With a mean-field microkinetic model on r²SCAN+rVV10//rev-vdW-DF2 (worse than guessing on published processes), we obtain for thermal ALD of Ni2Al3 on Al-terminated Ni2Al3(10-11) from Ni(iPr-amd)2, then Al(N(CH3)2)3, then H2 (doses: 10 Pa for 2 s then 100 Pa for 10 s then 100 Pa for 10 s, with 5 s purges, iPr-amd: N,N'-diisopropylacetamidinate) (remark: this model missed its lab check; the precursor already loosens a ligand as it lands; the model has no sink for the precursor's carbon, so any that stays limits growth; saturation is unsure, as dense layers rebuild the surface; no growth of Ni2Al3, with solid AlN favoured; that may be false, as this functional puts deposition too far uphill) a net number of Al atoms deposited per unit area per cycle at 400 °C of 0.00 atoms/nm² and a net number of Ni atoms deposited per unit area per cycle at 400 °C of 0.013 atoms/nm².

With a mean-field microkinetic model on optB88-vdW//rev-vdW-DF2 (worse than guessing on published processes), we obtain for thermal ALD of ZrAl3 on Al-terminated D023-ZrAl3(110) from ZrF4, then AlH3(N(CH3)3) (doses: 10 Pa for 2 s then 100 Pa for 10 s, with 5 s purges) (remark: this model missed its lab check; some by-products' volatility is assumed; the cycles deposit an excess of the co-reactant's metal, with solid AlF3 favoured; the co-reactant alone keeps depositing its own metal) a net number of Al atoms deposited per unit area per cycle at 100 °C of 530 atoms/nm² and a net number of Zr atoms deposited per unit area per cycle at 100 °C of 0.00 atoms/nm².